Calculated properties

When a neutral vanadium antisite on the Ru site (site 1 of 3) in V2Ru3Ir3 (Pm, monoclinic) (32-atom cell) is calculated with HSE06, the density of states within about 0.4 eV of the Fermi level is 0.614 states/eV per atom.